Calculated properties

When the reaction SiC* → C* + Si* on Co/Si-terminated CoSi(100) is calculated with RPBE//rev-vdW-DF2, the reaction barrier measured from the adsorbed reactant is 0.90 eV.

We ran RPBE//rev-vdW-DF2 on the reaction NiCp2* → Ni(Cp)* + (Cp)* on Ni/Si-terminated NiSi(111) precovered with 1.9 (Cp) per nm² (1.54 nm² cell) (remark: DFT didn't follow the whole path) and found that its reaction barrier measured from the adsorbed reactant is 1.87 eV.